First-principles data

Calculations on WPd3 in I4/mmm, tetragonal with rMS-RPBEl yield a DOS near EF (about ±0.4 eV) of 0.626 states/eV per atom.
With r2SCAN, we obtain for Ta2MoCo9 in P-3m1, trigonal a DOS near EF (about ±0.4 eV) of 0.789 states/eV per atom.
With r2SCAN, we obtain for a neutral Mg vacancy (next to 1 In, 7 Mg and 5 Zn) in Mg3ZnIn in C2/m, monoclinic (30 atoms per supercell) a DOS near EF (about ±0.4 eV) of 0.349 states/eV per atom.
Calculations on Mg substituting for Sc in NiAs-type ScTe in P63/mmc (12.5% Mg) with HSE06 yield a DOS near EF (about ±0.4 eV) of 0.452 states/eV per atom.
With HSE12s, we obtain for SrNiCuZn in R3m a DOS near EF (about ±0.4 eV) of 0.372 states/eV per atom.
Calculations on a neutral Hf vacancy in a sheet of Hf2TaSe6 (27 atoms per supercell) with r2SCAN (remark: doubtful) yield a DOS near EF (about ±0.4 eV) of 0.292 states/eV per atom.
With HSE06, we obtain for Sn at the W position in WRh3 in P6_3/mmc, hexagonal (site fraction 1/6) a DOS near EF (about ±0.4 eV) of 0.519 states/eV per atom.
With r2SCAN, we obtain for Sn at the Al position in HfAlC2 in P4/mmm, tetragonal (site fraction 1/8) a DOS near EF (about ±0.4 eV) of 0.487 states/eV per atom.